Computed values

1. rhombohedral SbI3 (R-3): PBE+D3(BJ) CBM effective mass 0.50 m_e
2. cubic Cs4CdPb3Br12 (Im-3m): r²SCAN CBM effective mass 0.30 m_e
3. In3Al2GaSe6, sheet: PBE CBM effective mass 0.20 m_e
4. BiSb3Se2Te4, sheet: PBE CBM effective mass 0.10 m_e
5. SnPtS2Se2 (P2/m), sheet, 2 layers: rev-vdW-DF2 CBM effective mass 0.74 m_e
6. Al5In3P2As2Sb4 (Cm): PBEsol CBM effective mass 0.12 m_e
7. monoclinic ordered TiGe0.5Si0.5O4 (C2): r²SCAN+D3(BJ)-ATM CBM effective mass 3.90 m_e
8. monoclinic HfGe2SiO8 (Pm): r²SCAN+rVV10 CBM effective mass 0.45 m_e